First-principles data

V_O–Cl complex near the Si(001)/HfO2 interface, in amorphous HfO2, 0.3 Å from interface 1, where the upper (001) face of Si meets HfO2 by TASK (remark: one site in one model; shallow levels aren't counted; the defect moves or rebonds away from this site; includes a wider rearrangement of the stack) -> stable charge state throughout the Si band gap 1 e